DFT results

We ran r2SCAN meta-GGA on Ra3Ge2B6O16 (#2) and found that its n(O 2p) per atom summed over filled states is 5.0 and its occupied O 2p band center relative to the valence band maximum is -2.98 eV.